Calculated properties

HSE06 run on monoclinic Au₆Ag₂In (space group C2/m, #12) finished: computed energy band gap = 0.0 eV